We ran r2SCAN meta-GGA on Sr2Y2NaAgSe6 (Amm2) and found that its hole mass (harmonic mean over directions) is 0.557 m_e.